First-principles data

Compound; Symmetry; System; Functional; Result
cubic Ru₂GeSi(110); Fm3̄m, cubic; thickness t = 4.2 Å; PET-OMat-S (machine-learned potential); surface energy 1.5 J/m2
CaAgGe2; -; (010) film, about 8 Å thick (on the ordered crystal's own axes); HISS; work function 4.2 eV